First-principles data

Compound  Case  Method  Remark  IR intensity per cell with the field normal to the surface [km/mol]
a-SiO2 surface at a coverage of 4.1 OH/nm²  band of the Si-O stretch of O bonded to Hf and Si (mixed with the bend of OH bonded to Hf and Si; the higher in wavenumber of 2 such; one mode per cell) at the reacting site after the step O-H* + O-Hf(OH)3* → (O)2Hf(OH)2* + H2O (earlier: HfCl4 binds at O-H and loses Cl as HCl, then H2O replaces the grafted group's Cl with OH, releasing HCl (three times)), cell area 1.5 nm²  r2SCAN+rVV10  not checked against measurements; one small patch, and a learned potential made the glass; the product may have lower forms  280